{"formula": "copper(I) telluride", "sg": "Fm-3m", "xc": "revTPSS", "remark": "doubtful: it includes the strain energy of another functional's geometry", "ΔEf [eV/atom]": 0.22, "observed": "Cu2Te (phase not stated): formation enthalpy -10 kcal/mol (298 K)"}
{"formula": "MoS2Se2W", "sg": "P3m1", "xc": "optB88-vdW", "ΔEf [eV/atom]": -0.81}